MnZrF₆ in R-3, rhombohedral, on the lattice of MnVF6
functional: DFT (PBEsol)
remark: without LO-TO splitting
maximum zone-center phonon frequency (no LO-TO splitting): 607 1/cm

MgHg₂O₃ in P3m1, trigonal
functional: MS-B86bl
ΔHf: -0.82 eV/atom

Zr₈Pt₂AgAu in I4/mmm, tetragonal
functional: DFT (PBEsol)
average volume per atom: 20.0 A^3/atom

ordered Cs₀.₅K₀.₅H in R3m, rhombohedral
functional: DFT (PBEsol)
ΔHf: -0.18 eV/atom